Q: What does DFT (r2SCAN) give for SiSn (R-3m) (-1% uniaxial strain along [0001])?
A: The a-axis length is 4.218 angstrom, the lattice constant c is 20.99 angstrom, the crystal density is 4.522 g/cm3, the ⟨d_NN⟩ is 2.547 angstrom, the minimum first-shell coordination distance d_min of Si is 2.518 angstrom and the maximum distance from Si to its first-shell neighbors is 2.577 angstrom.

Task: estimate the PET-OMat-S (machine-learned potential) result for hexagonal La2InCuSi2 (P-6m2, No. 187).
Answer: average volume per atom 23.5 Å³ per atom